Simulation summary

According to LAK on r²SCAN geometries, the nearest metal to an H on metal at an O vacancy holding two H (charge 0) in low-density amorphous InGaZnO4 (4.75 g/cm³) (remark: such values missed their lab check; a learned potential made the glass) has a maximum absolute ⁷¹Ga quadrupolar coupling constant C_Q among 6 sites where that atom is Ga of 37.5 MHz and a 1σ spread in the absolute ⁷¹Ga quadrupole coupling constant C_Q across 6 sites where the atom is Ga of 9.6 MHz.